Compound  Symmetry  Case  Functional  Remark  Result
InGaAlP3  Cc, monoclinic  -  v2-sregTM  -  hole eff. mass (directional harmonic avg.) 0.273 mₑ
Mg2Ag2In  P4/mbm, tetragonal  Zn substituting for In, 1 in 6  DFT (PBEsol)  doubtful  electronic DOS in a window of about ±0.4 eV centered on the Fermi energy 0.265 states/eV per atom
Ti2Mo5CrN8  P3m1  -  AM05  -  electronic DOS in a window of about ±0.4 eV centered on the Fermi energy 0.530 states/eV per atom; maximum spin magnetic moment on a single atom 0.004 μ_B
Zn6SSe5  Pmm2, orthorhombic  In substituting for Zn (site 3 of 4), 1 in 24  r²SCAN+rVV10  doubtful: it includes the strain energy of another functional's geometry  substitution energy E_sub 1.78 eV